NaMn(CO3)2 [P-1, No. 2] | r²SCAN + SOC | orbital moments (spins along [1 0.03 −0.51], Mn) -0.003 μB
Na3Cu3P2 [R-3m, No. 166] | r²SCAN shifted to the HSE06 gap | onset of direct absorption at 10 per μm 1.89 eV | direct absorption at 589 nm 40 per μm
Bi3AsTe6 [R3m] | r²SCAN + SOC (remark: The undoped crystal's own electrons and holes change the coefficient by 10 μV/K or more up to 10¹⁹ per cm³ at 300 K, up to 10²⁰ at 600 K and up to 10²⁰ at 900 K, and the second set's often at heavier doping and lower temperature too. Those values, of which some even have their sign reversed, hang on the gap, and on giving electrons and holes the same relaxation time. r2SCAN usually makes a gap too narrow. HSE06 gives these bands a gap of 0.07 eV) | undoped conductivity over relaxation time (a, 300 K) 1.0 ×10¹⁸ per Ω m s | undoped conductivity over relaxation time (c, 300 K) 0.26 ×10¹⁸ per Ω m s | undoped conductivity over relaxation time (c, 900 K) 2.1 ×10¹⁸ per Ω m s
YZnSn [P63/mmc], holes | r²SCAN + SOC (remark: The undoped crystal's own electrons and holes change the coefficient by 10 μV/K or more up to 10²¹ per cm³ at 300 K, up to 10²¹ at 600 K and up to 10²¹ at 900 K, and the second set's often at heavier doping and lower temperature too. Those values, of which some even have their sign reversed, hang on the overlap, and on giving electrons and holes the same relaxation time. r2SCAN can close a real gap. HSE06 gives these bands no gap) | Seebeck coefficient at 300 K (doping 1e+21 per cm³) -3 μV/K
Au2Se [Pn-3m, No. 224], 197Au Mössbauer resonance | r²SCAN+rVV10 | quadrupole splitting (Au) -5.04 mm/s | field gradient Vzz (Au) -47.5 ×10²¹ V/m² | field gradient's asymmetry (Au) 0.00
polar orthorhombic HfO2 [Pca2_1, No. 29], interstitial K | r²SCAN with HSE06 band edges (remark: further charges may be stable) | transition level above valence band (+1/0) 4.57 eV | transition level below conduction band (+1/0) 1.51 eV
MoN on a β-Ga2O3(001) substrate | DFT-r2SCAN | interface energy 1.00 J/m²
weberite Ca2Sb2O7, substitutional Co on the Sb site, Wyckoff position 4d (0.25, 0.25, 0.75), growth conditions most favorable for the defect | r²SCAN with HSE06 band edges (remark: further charges may be stable) | formation energy with Fermi level at valence band top (charge +3) 1.30 eV | formation energy with Fermi level at valence band top (charge +2) 1.33 eV | formation energy with Fermi level at valence band top (charge +1) 1.14 eV | formation energy with Fermi level at valence band top (charge 0) 2.00 eV | formation energy with Fermi level at valence band top (charge -1) 3.27 eV | formation energy with Fermi level at valence band top (charge -2) 5.72 eV
CoIr5 [P-62m, No. 189] | r²SCAN + SOC | magnetic anisotropy constant 4.07 MJ/m³ | magnetic anisotropy energy 2.1 meV per magnetic atom
Ba3SrSi2O8 [P-3m1, No. 164], conduction electrons | HSE06 + SOC | Seebeck coefficient at 600 K (doping 1e+18 per cm³) -542 μV/K | Seebeck coefficient at 600 K (doping 1e+19 per cm³) -351 μV/K | Seebeck coefficient at 600 K (doping 1e+20 per cm³) -208 μV/K | Seebeck coefficient at 600 K (doping 1e+21 per cm³) -111 μV/K
CsYb3Se4 [P6_3/mmc, No. 194] | r²SCAN+rVV10 | mean Bader charge (Cs) 0.77 e | mean Bader charge (Yb) 1.62 e | mean Bader charge (Se) -1.40 e
NbCo8 [I4/mmm, No. 139] | r²SCAN + SOC | magnetic anisotropy constant -0.60 MJ/m³ | magnetic anisotropy energy -0.048 meV per magnetic atom
Ba8Bi4OF2 [I4/mmm, No. 139], hole carriers | r²SCAN + SOC (remark: The undoped crystal's own electrons and holes change the coefficient by 10 μV/K or more up to 10¹⁹ per cm³ at 300 K, up to 10¹⁹ at 600 K and up to 10²⁰ at 900 K, and the second set's often at heavier doping and lower temperature too. Those values hang on the gap, and on giving electrons and holes the same relaxation time. r2SCAN usually makes a gap too narrow. HSE06 gives these bands a gap of 0.38 eV) | highest power factor over relaxation time (with a coefficient of at least 100 microvolt per K, 300 K) 2.9 ×10¹⁰ W/(m K² s) | highest power factor over relaxation time (with a coefficient of at least 100 microvolt per K, 900 K) 7.8 ×10¹⁰ W/(m K² s)
ScGaO3 [C2/c, No. 15], neutral vacancy on the Ga sublattice, gallium-rich environment | DFT-r2SCAN | unrelaxed formation energy 10.78 eV
TiMnIr6 [P4/mmm, No. 123] | r²SCAN + SOC | magnetic anisotropy constant -8.56 MJ/m³ | magnetic anisotropy energy -6.0 meV per magnetic atom
Cu2HgSiTe3Se [Cm, No. 8] | r²SCAN+rVV10 | rms displacement along one axis at 0 K (Cu) 0.053 Å | rms displacement along one axis at 0 K (Hg) 0.045 Å | rms displacement along one axis at 0 K (Si) 0.050 Å | rms displacement along one axis at 0 K (Te) 0.039 Å | rms displacement along one axis at 0 K (Se) 0.044 Å
Sr2IrO4 [I4/mmm] | DFT-r2SCAN | sizes of spin moments (with spin-orbit coupling, Ir) 0.18 μB | net spin moment (with spin-orbit coupling) 0.39 μB per formula unit
Ni2Pt [Cmcm, No. 63] | r²SCAN + SOC | orbital moments (spins along b, Pt) 0.110 μB | orbital moments (spins along c, Pt) 0.118 μB
film of C40 NbGe2(0001) on SiO2(101) (I-42d) | r²SCAN+rVV10 | interface dipole -1.85 eV
AgAuF2 [R-3m, No. 166] | DFT-r2SCAN | field gradient Vzz (Au) -9.24 ×10²¹ V/m² | field gradient's asymmetry (Au) 0.00 | quadrupole coupling size (Au) 122 MHz | highest NQR line (Au) 61.1 MHz
OsO4 [C2/c, No. 15], 189Os Mössbauer resonance | r²SCAN+rVV10 | quadrupole coupling (Os) 0.41 mm/s | field gradient Vzz (Os) 0.57 ×10²¹ V/m² | field gradient's asymmetry (Os) 0.04
Ac3NiAl2O9 [P-3m1, No. 164] | DFT-r2SCAN | spin wave stiffness 476 meV Å² | exchange stiffness 1.1 pJ/m
AgInS2 [Pna21] | DFT-r2SCAN | hole polaron mass 1.1 m_e
a-Si4N2O5, Si-on-O antisite, site-averaged | DFT-HSE06 (remark: this method failed its lab check in oxides; a learned potential made the glass; HSE06 spreads holes too much in silica) | transition level above valence band (0/-1) 3.76 eV | transition level below conduction band (0/-1) 1.69 eV | transition level above valence band (-1/-2) 4.59 eV | transition level below conduction band (-1/-2) 0.86 eV | transition level above valence band (+2/0) 1.53 eV | transition level below conduction band (+2/0) 3.93 eV
AgScV2O7 [C2, No. 5] | DFT-r2SCAN | rms displacement along one axis at 298 K (Ag) 0.190 Å | rms displacement along one axis at 298 K (Sc) 0.080 Å | rms displacement along one axis at 298 K (V) 0.082 Å | rms displacement along one axis at 298 K (O) 0.116 Å
Y7BBr12 [R-3] | r²SCAN+rVV10 | energy above hull 0.0 meV/atom | cohesive energy 4.57 eV/atom | states at Fermi level 0.12 per eV per atom | unenhanced Sommerfeld coefficient 5.8 mJ/(mol K²) | density 4.62 g/cm³
In2AlN3 [Cmc2_1, No. 36], substitutional O on the N site, 8b (0.15, 0.18, 0.6), μ_i set by the competing phases the host would decompose into | r²SCAN with HSE06 band edges (remark: further charges may be stable) | formation energy with Fermi level at valence band top (charge 0) 0.64 eV
M-YNbO4, Nb self-interstitial, at the allowed chemical potentials that minimize its formation energy | r²SCAN with HSE06 band edges | formation energy with Fermi level at valence band top (charge -1) 7.68 eV
Bi2Se3 on MoSe2 | HSE06 with a spin-orbit shift | calculated lower sheet's gap 1.795 eV | calculated upper sheet's gap 0.792 eV
RbLi2Ga2(BO3)3 [P2/c, No. 13], 600 K | DFT-r2SCAN | lattice thermal conductivity within one 100 nm grain (a) 1.3 W/(m K) | lattice thermal conductivity within one 100 nm grain (b) 1.5 W/(m K) | lattice thermal conductivity within one 100 nm grain (c) 1.1 W/(m K)
hexagonal Ru(10-10)/cubic PbS(100) interface | r²SCAN+rVV10 with HSE06 band edges (remark: this method failed a lab check: a barrier's change between two metals on one substrate) | electron barrier 0.06 eV
Ba2Bi2O7 [Imma, No. 74], substitutional Cl on the O site, defect on 4e at 0, 0.25, 0.85, at the chemical potentials of the phases the host would decompose to | r²SCAN with HSE06 band edges (remark: further charges may be stable) | formation energy with Fermi level in mid gap 0.78 eV